{"compound": "In2SiGeO7", "space_group": "Cm", "system": "-1.6% uniaxial strain along [001]", "method": "MACE-MPA-0 (machine-learned potential)", "average volume per atom [Å3/atom]": 12.9}
{"compound": "Sn3SSe5", "space_group": "P3m1", "system": "-2% biaxial strain in the (0001) plane", "method": "PBE+D3(BJ)", "strain perpendicular to the (0001) plane [%]": 2.004}